When Sr2BiSnO6 in P21/c is calculated with DFT-r2SCAN, the root mean square Fermi velocity is 3.77 10⁵ m/s, the plasma frequency along the a axis is 2.02 eV, the b-axis plasma energy ħω_p is 2.45 eV and the ħω_p,c is 2.17 eV.
We ran an index that was given by hand on cubic aluminum tantalum selenide (AlTa4Se8) in F-43m, no. 216 (gap: HSE06) (remark: with an index that was given by hand) and found that its mask's best-focus shift between two pitches is 14.4 nm, its film thickness required to reach an optical density of 3 at 193 nm is 38 nm, its dense-line contrast of the mask is 90.8 %, its film RI at 193 nm is 0.88 and its film extinction coefficient at 193 nm is 2.90.
We ran perturbation theory (r²SCAN) on tetragonal Sr4Sb2Se in I-42d, no. 122 (temperature: 300, bands: hse06, carriers: electrons, doping: 19) and found that its high-frequency dielectric constant ε∞ used in the AMSET calculation is 7.5.
We ran Boltzmann equation in r²SCAN+rVV10 on W3MoTe8 in P63/mmc (temperature: 300) (remark: relaxed again to a c axis 6% shorter than its try's) and found that its average lattice thermal conductivity at 300 K from the Boltzmann transport equation with r2SCAN is 14.77 W/(m·K), its minimum over directions of the lattice thermal conductivity κl at 300 K from r2SCAN Boltzmann transport is 2.52 W/(m·K), its ratio of maximum to minimum directional lattice thermal conductivity at 300 K from the Boltzmann transport equation with the r2SCAN functional is 8.29, its r2SCAN BTE mode-averaged phonon linewidth normalized by frequency at 300 K is 0.40 % and its off-diagonal fraction κOD/κL at 300 K (BTE, r2SCAN) is 1.00 %.
We ran derived from AMSET without the carriers' screening of phonons (r²SCAN's bands fitted to HSE06's, with spin-orbit coupling), and from the phonons' Boltzmann equation (r²SCAN) on tetragonal Ag2GaBO4 in I-4, no. 82 and found that its maximum p-type thermoelectric figure of merit at 600 K (κL scaled from 300 K) is 0.2.
We ran DFT-HSE06 on monoclinic palladium platinum phosphide (PdPt2P6) in P2_1/c, no. 14 and found that its calculated bandgap is 1.11 eV.
We ran Boltzmann equation in PET-MAD, on a structure that the potential relaxed and DFT didn't on Y2O2Se in P-3m1 (temperature: 300) and found that its MLIP-BTE fraction of phonon thermal conductivity arising from intermode tunneling at 300 K is 1.05 %, its four-phonon scattering fraction for heat-carrying phonons at 300 K (BTE, MLIP) is 5.1 %, its phonon mean free path at 50% cumulative lattice thermal conductivity at 300 K (BTE, machine-learning potential) is 32.7 nm, its phonon thermal conductivity along a at 300 K from the BTE with MLIP force constants is 13.53 W/(m·K), its MLIP-BTE κl ∥ b at 300 K is 13.53 W/(m·K) and its κL,c(300 K) from MLIP + phonon BTE is 11.39 W/(m·K).
We ran DFT-r2SCAN on hexagonal magnesium aluminum boride (MgAlB4) in P6/mmm, no. 191 (spin-orbit: if heavy) and found that its lowest principal value of ρe-ph at 300 K from r2SCAN with any correction for spin-orbit interaction is 3.29 μΩ·cm, its ρ_max/ρ_min over directions (r2SCAN, SOC-corrected where applicable) is 1.58, its resistivity due to phonon scattering at 77 K, calculated with Ziman's formula is 0.09 μΩ·cm, its temperature coefficient of the phonon-limited resistivity at 300 K (r2SCAN, with any spin-orbit correction) is 0.636 % per K, its Drude relaxation time at 300 K (r2SCAN, with any spin-orbit correction) is 33.1 fs and its Drude plasma frequency from r2SCAN, SOC-corrected where applicable is 6.28 eV.
We ran DFT-PBEsol on Ni2Be3Si in P-3m1 and found that its volume per atom is 9.2 A^3/atom.
When ZnAlON in P41212 is calculated with r²SCANh, the volume per atom is 9.1 A^3/atom.
When hexagonal Zr3NiRuRhIn3 in P-6, no. 174 is calculated with DFT-r2SCAN, the mass density is 8.76 g/cm^3, the E_compound − E_competing phases is 54 meV per atom and the D(EF) is 0.76 per eV per atom.
We ran r²SCAN+DMFT at 600 K with no U on the anions on BiCrMoO6 in Pna21 (double counting: following, bands: r2scan, kelvin: 600, wavelength: 633) and found that its paramagnetic-phase gap from DMFT optics is 1.5 eV, its reflectance at a wavelength of 633 nm from dynamical mean-field theory is 28 %, its α(633 nm) from DMFT is 10.8 per μm, its DMFT absorption onset (α = 5 μm⁻¹) in the insulating state is 1.7 eV and its α_sol (200 nm insulator film, DMFT) is 51 %.
We ran DFT-HSE06 on tetragonal palladium platinum sulfide (PdPt7S8) in P-4, no. 81 and found that its magnetization M is 0.00 μB/atom.
We ran DFT-r2SCAN on a (010)-oriented surface of orthorhombic potassium cadmium arsenide (KCdAs) in Pbca, no. 61 and found that its ionization potential is 3.06 eV.
We ran r²SCANh on monoclinic Cs7Li4TlTa4O16 in Pm, no. 6 and found that its calculated bandgap is 5.10 eV.
We ran DFT-r2SCAN on BeSiAs2 in P-42c and found that its magnetization M is 0.00 μB/atom.
When 8H-carborundum (20-21) is calculated with DFT-r2SCAN (remark: may be polar), the surface energy σ is 3.17 J m⁻². Experiment gives SiC (phase not stated) a mean surface energy of 2.8 J/m² (ceramic).
When Zn3Ga4Hf8N8S2Cl4 in P-3 is calculated with r²SCAN+rVV10, the formation energy per atom is -1.54 eV atom⁻¹.
We ran DFT-r2SCAN on monoclinic Re-Ru-Os compound Re8RuOs in C2, no. 5 and found that its mass density is 20.39 g/cm^3, its E_compound − E_competing phases is -3 meV per atom, its cohesive energy Ec is 7.53 eV atom⁻¹ and its D(EF) is 0.62 per eV per atom.
We ran DFT-r2SCAN on Ba2Sn17 in Fd-3m and found that its volume per atom is 38.9 A^3/atom.
We ran DFT-PBEsol on the (110) surface of TiNbRu2 in Fm-3m and found that its work function Φ is 4.49 eV.
We ran r²SCAN with the coupling to phonons on CuBe4 in P21/m and found that its linear specific heat coefficient γel (r2SCAN, incl. any SOC correction) is 3.24 mJ/(mol K²).
We ran DFT-r2SCAN on Sr10(AsO4)6(O2) in P-3 (temperature: 300) and found that its κL along c at 300 K (r2SCAN-BTE) is 1.02 W/(m·K).
When cubic yttrium bismuth telluride (Y4BiTe3) in Pm-3m, no. 221 is calculated with DFT-PBEsol, the compression modulus is 67 GPa.